In₃YTe₄ (space group R-3m), neutral Y monovacancy (VY), 32-atom supercell by r²SCAN => avg. 1NN radial relaxation around the defect (+ outward, − inward) 0.099 angstrom, greatest distance moved by any host atom 0.450 angstrom
Pb₂CaSrTe₄ (space group P2/m), neutral Te monovacancy (VTe) (next to 1 Ca, 3 Pb and 2 Sr), 32-atom supercell by r²SCAN => avg. 1NN radial relaxation around the defect (+ outward, − inward) -0.105 angstrom, greatest distance moved by any host atom 0.415 angstrom
SnGe₄S₂Se₃ (space group R3m), neutral Se-on-Sn antisite defect (SeSn), 40-atom supercell by GGA-PBEsol => avg. 1NN radial relaxation around the defect (+ outward, − inward) 0.148 angstrom, greatest distance moved by any host atom 0.279 angstrom
TlLiCs₂Cl₆ (space group Fm-3m), neutral Cs monovacancy (VCs), 30-atom supercell by r²SCAN => avg. 1NN radial relaxation around the defect (+ outward, − inward) 0.034 angstrom, greatest distance moved by any host atom 0.122 angstrom